Calculated properties

Calculations on Zn4S3Te (P3m1) with LDA (remark: doubtful: it includes the strain energy of another functional's geometry) yield a formation enthalpy of -0.71 eV/atom.